DFT results

When SrCaAg₄Ge₂S₈ in #16 is calculated with HSE06, the theoretical E_gap is 1.3 eV.
When the (112̄0) surface plane of AgAuPdSn in #156 (film thickness 4.6 Å) is calculated with HSE03, the theoretical E_gap is 0.0 eV.
When the (010) surface plane of InGaS₂ in #11 (film thickness 11.0 Å) is calculated with r²SCAN, the theoretical E_gap is 1.4 eV.
When the (010) surface plane of Rb₂TiBr₄I₂ in #12 (film thickness 15.0 Å) is calculated with PBEsol, the theoretical E_gap is 1.2 eV.
When a (010) film of Ni2SnSb (about 10 Å thick (on the ordered crystal's own axes), with Ge for the outermost Sn) is calculated with r²SCAN, the theoretical E_gap is 0.0 eV.
When CdZnS₂ in #31 is calculated with r²SCAN, the theoretical E_gap is 2.0 eV.
We ran HSE06 on MgIr4 in I4/m and found that its theoretical E_gap is 0.0 eV.
When the (112̄0) surface plane of InGaAl₃Sb₅ in #160 (film thickness 6.6 Å) is calculated with HISS, the theoretical E_gap is 0.8 eV.
When Cu3AlIn2Se6 in C2 is calculated with HSE06+D3(BJ), the theoretical E_gap is 1.2 eV.
We ran HSE03 on the (010) surface plane of Sc₃As₂S in #71 (film thickness 10.7 Å) and found that its theoretical E_gap is 0.0 eV.
When Cd₄HgS₂TeSe₂ in #8 is calculated with M06-SX, the theoretical E_gap is 1.0 eV.
We ran LDA on In3AlGaP5 in Pm and found that its theoretical E_gap is 0.8 eV.